DFT results

* amorphous HfO$_{2}$ with 6.7×10¹⁴ OH/cm², reaction O-H* + HfCl4 → O-HfCl3* + HCl at a full inhibitor layer of 1,2,4-triazole (bound by triazole + OH* → C2H2N3* + H2O; 4.2 per nm²), less one molecule per cell,, lateral cell area 1.19 nm², under 10 Pa of gas: transition-state theory on optB88-vdW//r2SCAN+rVV10 (remark: not checked against measurements; an unconfirmed saddle; one patch of a glass that a learned potential made; with estimated vibrations) Arrhenius activation energy of the reaction from the adsorbed state (250 °C) 1.15 eV, log10 of the rate constant of the reaction from the adsorbed state in s⁻¹ (250 °C) 2.1, log10 of the reaction probability per collision (250 °C) -2.0
* clean (0001) surface of ruthenium, H2O adsorbed on a full inhibitor layer of 1-hexyne (bound by BuCCH → C6H9* + ½ H2; 6.3 per nm²), lateral cell area 1.57 nm², under 10 Pa of gas: transition-state theory on optB88-vdW//r2SCAN+rVV10 (remark: r2SCAN+rVV10 missed its lab check on layers' densities and losses) log10 of the equilibrium fractional coverage by the intact molecule, ignoring reactions (250 °C) -7.8